Calculated properties

| compound | space group | system | method | bulk modulus [GPa] |
|---|---|---|---|---|
| C12H32N2Se9 | C2 | - | rVV10 | 10 |
| Cu2ZnIn2Se5 | Cm | on the lattice of Cu2CdIn2Se5 | PBEsol | 50 |
| In2Al2P3Sb | Cm | - | MACE-MPA-0+D3(BJ) (machine-learned potential) | 77 |
| Zr3RuZn2 | I4/mmm | I4/mmm order with 67% unlike pairs | MACE-MPA-0 (machine-learned potential) | 126 |
| Ba3HfZr2P6 | C2/m | - | PBEsol | 77 |
| Ru4NiAl5 | C2/m | on the lattice of Ru4NiSi5 | SevenNet-l3i5 (machine-learned potential) | 259 |
| Cd5ZnS5Te | P3m1 | - | PBEsol | 58 |
| Ag2GeS3 | Cc | - | SevenNet-l3i5 (machine-learned potential) | 49 |